Simulation summary

MoFe2Pt [I-4m2] by PBEsol (remark: without LO-TO splitting) -> ω_max(Γ) 244 cm^-1